Computed values

Crystal & System & Method & Remark & Shortest interatomic distance between In and N [angstrom] & Mean per-bond change in bond vector at large distances from the dopants [angstrom] \\
\hline
(0001) slab in vacuum with 7 cation layers cleaved from bulk wurtzite ZnO (space group P6_3mc) & 2×2 cell, with 2 × (OH⁻ added on the positive face and H⁺ added on the negative face), doped with 1 In for Zn and 1 N for O per 36 Å² cell, dopants in the middle layers & r2SCAN+rVV10 & not checked against measurements & 2.03 & 0.01 \\